rev-vdW-DF2 run on reaction Mo(CH2CHCH2)Cp(CO)2* + O* → Mo(CH2CCH2)Cp(CO)2* + OH* on Mo(111) (remark: this method missed its lab check) finished: energy barrier measured from the isolated adsorbed reactants = 0.99 eV
rev-vdW-DF2 run on the reaction C6H6* + O* → cyclo[CCHCHCHCHCH]* + OH* on Rh(111) (remark: this method missed its lab check) finished: energy barrier measured from the isolated adsorbed reactants = 1.74 eV
rev-vdW-DF2 run on the reaction Me-amd* + N2H4* → HMe-amd* + NH2NH* on Ru(10-15), HMe-amd: N,N'-dimethylacetamidine, Me-amd: N,N'-dimethylacetamidinate (remark: this method missed its lab check) finished: energy barrier measured from the isolated adsorbed reactants = 0.89 eV